Calculated properties

At the DFT-r2SCAN level, the H-decorated bcc Mo Σ11(113)[1-10] symmetric tilt GB (solute in interstitial positions, 3.04 per nm² of boundary area) shows a shortest H-Mo distance of 2.05 Å, a Bader charge of the H solute of -0.45 e and an expansion normal to the boundary, relative to the clean one of 0.01 Å.